Simulation summary

r²SCAN run on amorphous In-Ga-Zn-O (In:Ga:Zn = 2:1:1), Ga atom (bonded to 5 O; 3.30 Å from the defect) at interstitial H (charge -1; as H on metal; nearest metals Zn at 1.7 Å, Zn at 1.8 Å, In at 2.1 Å, In at 3.1 Å and In at 3.3 Å) (remark: such values missed their lab check; a learned potential made the glass; usually not the lowest form at this charge) finished: ⁷¹Ga C_Q = 17.3 MHz, quadrupole asymmetry parameter η = 0.15
LAK on r2SCAN geometries run on amorphous In-Ga-O with In:Ga = 1:1, Ga atom (bonded to 4 O; 4.00 Å from the defect) at an O vacancy holding two H (charge 0; as two H on metals; the missing O was bonded to 2 In and 1 Ga; nearest metals Ga at 1.9 Å, In at 2.1 Å, In at 2.2 Å, Ga at 3.6 Å and In at 3.7 Å) (remark: such values missed their lab check; a learned potential made the glass) finished: ⁷¹Ga C_Q = -10.0 MHz
LAK on r2SCAN geometries run on amorphous InGaZnO4 (cooled at 3 K/ps), Ga atom (bonded to 4 O; 3.20 Å from the defect) at an O vacancy holding one H (charge +1; as H on metal; the missing O was bonded to 2 In, 1 Ga and 1 Zn; nearest metals In at 2.1 Å, Zn at 2.2 Å, Ga at 2.2 Å, In at 2.8 Å and Ga at 3.3 Å) (remark: such values missed their lab check; a learned potential made the glass; includes a lasting rearrangement of the glass; the sign means little, as η is near 1) finished: ⁷¹Ga C_Q = 22.1 MHz
LAK on r2SCAN geometries run on amorphous In-Ga-Zn-O (In:Ga:Zn = 1:2:1), Ga atom (bonded to 4 O; 3.43 Å from the defect) at interstitial H (charge -1; as H on metal; nearest metals In at 1.8 Å, In at 2.6 Å, In at 3.2 Å, In at 3.4 Å and Ga at 3.4 Å) (remark: such values missed their lab check; a learned potential made the glass; usually not the lowest form at this charge) finished: ⁷¹Ga C_Q = -13.9 MHz
HSE06 on r2SCAN geometries run on amorphous In-Ga-Zn-O (In:Ga:Zn = 1:4:1), Ga atom (bonded to 6 O; 3.43 Å from the defect) at interstitial H (charge -1; as a hydroxyl; nearest metals Ga at 2.4 Å, In at 2.4 Å, Ga at 2.6 Å, Ga at 2.7 Å and Ga at 3.3 Å) (remark: such values missed their lab check; a learned potential made the glass; metals trap two of the electrons, and in HSE06 such forms are almost never as stable as charge +1; includes a lasting rearrangement of the glass) finished: ⁷¹Ga C_Q = 14.5 MHz
r²SCAN run on amorphous-phase Ga2O3, Ga atom (bonded to 4 O; 3.46 Å from the defect) at an O vacancy holding two H (charge 0; as two H on metals; the missing O was bonded to 3 Ga; nearest metals Ga at 1.8 Å, Ga at 1.8 Å, Ga at 2.5 Å, Ga at 3.1 Å and Ga at 3.5 Å) (remark: such values missed their lab check; a learned potential made the glass) finished: ⁷¹Ga C_Q = 14.3 MHz, quadrupole asymmetry parameter η = 0.54
LAK on r2SCAN geometries run on amorphous Ga-Zn oxide (Ga:Zn = 5:1), Ga atom (bonded to 4 O; 3.85 Å from the defect) (the lower in coupling of 2 such) at interstitial H (charge +1; as a hydroxyl; nearest metals Ga at 2.5 Å, Ga at 2.5 Å, Zn at 2.6 Å, Zn at 2.9 Å and Ga at 3.1 Å) (remark: such values missed their lab check; a learned potential made the glass) finished: ⁷¹Ga C_Q = -25.4 MHz
LAK on r2SCAN geometries run on amorphous Ga-Zn-O with Ga:Zn = 1:5, Ga atom (bonded to 5 O at 1.87 to 2.08 Å), defect-free, quenched sample 1 (remark: such values missed their lab check; a learned potential made the glass) finished: ⁷¹Ga C_Q = 9.0 MHz
HSE06 on r2SCAN geometries run on amorphous In-Ga-Zn-O (In:Ga:Zn = 1:3:2), Ga atom (bonded to 4 O at 1.83 to 1.88 Å) (the higher in coupling of 2 such), defect-free, quenched sample 1 (remark: such values missed their lab check; a learned potential made the glass) finished: ⁷¹Ga C_Q = -15.4 MHz
r²SCAN run on amorphous In-Ga oxide (In:Ga = 3:1), Ga atom (bonded to 4 O; 3.16 Å from the defect) at an O vacancy holding one H (charge +1; as H on metal; the missing O was bonded to 3 In and 1 Ga; nearest metals In at 2.1 Å, In at 2.4 Å, In at 2.5 Å, Ga at 3.2 Å and Ga at 3.4 Å) (remark: such values missed their lab check; a learned potential made the glass; includes a lasting rearrangement of the glass; the sign means little, as η is near 1) finished: ⁷¹Ga C_Q = -14.7 MHz, quadrupole asymmetry parameter η = 0.96
LAK on r2SCAN geometries run on amorphous In-Ga-Zn oxide (In:Ga:Zn = 3:1:2), Ga atom (bonded to 4 O; to 5 O without the defect; 2.21 Å from the defect) at an O vacancy (charge 0; the missing O was bonded to 1 In, 2 Ga and 1 Zn; nearest metals In at 1.7 Å, Ga at 2.0 Å, Zn at 2.1 Å, Ga at 2.2 Å and In at 3.7 Å) (remark: such values missed their lab check; a learned potential made the glass; it may ionize in a larger cell; the sign means little, as η is near 1) finished: ⁷¹Ga C_Q = -19.3 MHz
r²SCAN run on amorphous Ga-Zn oxide (Ga:Zn = 1:2), Ga atom (bonded to 4 O at 1.81 to 1.88 Å) (the higher in coupling of 2 such), defect-free, quenched sample 1 (remark: such values missed their lab check; a learned potential made the glass) finished: ⁷¹Ga C_Q = 15.5 MHz, quadrupole asymmetry parameter η = 0.72
LAK on r2SCAN geometries run on amorphous In-Ga-Zn-O (In:Ga:Zn = 1:1:2), Ga atom (bonded to 4 O at 1.80 to 1.92 Å), defect-free, quenched sample 1 (remark: such values missed their lab check; a learned potential made the glass) finished: ⁷¹Ga C_Q = 17.9 MHz
r2SCAN with semicore states run on amorphous Ga-Zn-O with Ga:Zn = 1:1, Ga atom (bonded to 4 O at 1.79 to 1.89 Å), defect-free, quenched sample 1 (remark: such values missed their lab check; a learned potential made the glass; the sign means little, as η is near 1) finished: ⁷¹Ga C_Q = -20.9 MHz
HSE06 on r2SCAN geometries run on amorphous In-Ga-Zn-O (In:Ga:Zn = 3:1:1), Ga atom (bonded to 4 O; 2.35 Å from the defect) at an O vacancy holding two H (charge +2; as one H on metal and a hydroxyl; the missing O was bonded to 3 In and 1 Ga; nearest metals Ga at 1.7 Å, In at 2.3 Å, In at 2.6 Å, In at 2.9 Å and In at 3.3 Å) (remark: such values missed their lab check; a learned potential made the glass) finished: ⁷¹Ga C_Q = 20.2 MHz
HSE06 on r2SCAN geometries run on amorphous Ga-Zn oxide (Ga:Zn = 2:1), Ga atom (bonded to 4 O at 1.80 to 1.91 Å), defect-free, quenched sample 2 (remark: such values missed their lab check; a learned potential made the glass) finished: ⁷¹Ga C_Q = -15.9 MHz